First-principles data

compound  case  method  remark  quadrupole coupling C_Q of ⁷¹Ga [MHz]
InGaZnO₄ quenched into the amorphous state at 3 K ps⁻¹  Ga atom (bonded to 4 O; 3.55 Å from the defect) (the higher in coupling of 2 such) at interstitial H (charge +1; as a hydroxyl; nearest metals Zn at 2.4 Å, In at 2.7 Å, Zn at 2.9 Å, Ga at 3.0 Å and Zn at 3.0 Å)  LAK on r²SCAN geometries  such values missed their lab check; a learned potential made the glass; includes a lasting rearrangement of the glass  22.8
Ga₂O₃ (amorphous)  Ga atom (bonded to 5 O at 1.81 to 2.28 Å), quenched, defect-free, sample ID 3  HSE06 on r²SCAN geometries  such values missed their lab check; a learned potential made the glass  -28.6
amorphous In-Ga-Zn oxide (In:Ga:Zn = 1:3:2)  Ga atom (bonded to 4 O; 3.81 Å from the defect) at an O vacancy (charge 0; the missing O was bonded to 1 In and 2 Ga; nearest metals Ga at 1.5 Å, Ga at 1.6 Å, In at 2.7 Å, Zn at 3.3 Å and In at 3.5 Å)  LAK on r²SCAN geometries  such values missed their lab check; a learned potential made the glass  15.3
amorphous oxide with a metal composition of In:Ga:Zn = 1:4:1  Ga atom (bonded to 5 O; 3.49 Å from the defect) at an O vacancy holding one H (charge -1; as H on metal; the missing O was bonded to 1 In and 2 Ga; nearest metals Ga at 1.4 Å, In at 1.9 Å, Ga at 2.1 Å, In at 3.4 Å and Ga at 3.5 Å)  HSE06 on r²SCAN geometries  such values missed their lab check; a learned potential made the glass; metals trap two of the electrons, and in HSE06 such forms are almost never as stable as charge +1  11.1
amorphous InGaO_x (In/Ga = 1/2)  Ga atom (bonded to 4 O at 1.83 to 1.98 Å), quenched, defect-free, sample ID 2  r²SCAN with semicore states  such values missed their lab check; a learned potential made the glass  30.7
amorphous GaZnO_x (Ga/Zn = 5/1)  Ga atom (bonded to 5 O; 3.77 Å from the defect) at interstitial H (charge -1; as H on metal; nearest metals Ga at 1.5 Å, Ga at 2.0 Å, Ga at 3.2 Å, Zn at 3.3 Å and Ga at 3.6 Å)  HSE06 on r²SCAN geometries  such values missed their lab check; a learned potential made the glass; usually not the lowest form at this charge; includes a lasting rearrangement of the glass; the sign means little, as η is near 1  12.6
amorphous oxide with a metal composition of In:Ga:Zn = 4:2:3  Ga atom (bonded to 4 O; 3.94 Å from the defect) at an O vacancy holding one H (charge +1; as H on metal; the missing O was bonded to 2 In and 2 Zn; nearest metals In at 2.0 Å, Zn at 2.2 Å, In at 2.3 Å, Zn at 2.6 Å and In at 3.4 Å)  HSE06 on r²SCAN geometries  such values missed their lab check; a learned potential made the glass  -19.6
amorphous Ga-Zn oxide (Ga:Zn = 2:1)  Ga atom (bonded to 4 O at 1.81 to 1.88 Å), defect-free, quenched sample 1  HSE06 on r²SCAN geometries  such values missed their lab check; a learned potential made the glass  11.7
amorphous oxide with a metal composition of In:Ga:Zn = 2:3:1  Ga atom (bonded to 4 O; 3.69 Å from the defect) at an O vacancy (charge +2; the missing O was bonded to 1 In and 2 Ga; nearest metals In at 2.2 Å, Ga at 2.2 Å, Ga at 2.3 Å, In at 3.4 Å and Zn at 3.4 Å)  LAK on r²SCAN geometries  such values missed their lab check; a learned potential made the glass  -26.8
amorphous oxide with a metal composition of In:Ga:Zn = 1:2:1  Ga atom (bonded to 5 O; to 4 O without the defect; 3.26 Å from the defect) at an O vacancy (charge +2; the missing O was bonded to 3 Ga; nearest metals Ga at 2.5 Å, Ga at 2.7 Å, Ga at 3.3 Å, Zn at 3.3 Å and Zn at 3.4 Å)  LAK on r²SCAN geometries  such values missed their lab check; a learned potential made the glass; includes a lasting rearrangement of the glass  22.8
amorphous oxide with a metal composition of In:Ga:Zn = 1:1:2  Ga atom (bonded to 4 O; 4.00 Å from the defect) at an O vacancy holding one H (charge +1; as H on metal; the missing O was bonded to 1 In and 2 Zn; nearest metals Zn at 1.8 Å, Zn at 1.9 Å, In at 2.8 Å, Zn at 2.8 Å and Zn at 3.3 Å)  LAK on r²SCAN geometries  such values missed their lab check; a learned potential made the glass; the sign means little, as η is near 1  17.3
amorphous InGaO_x (In/Ga = 1/1)  Ga atom (bonded to 4 O; 3.32 Å from the defect) at interstitial H (charge -1; as H on metal; nearest metals Ga at 1.7 Å, In at 2.0 Å, Ga at 3.3 Å, In at 3.3 Å and In at 3.4 Å)  LAK on r²SCAN geometries  such values missed their lab check; a learned potential made the glass; usually not the lowest form at this charge  12.0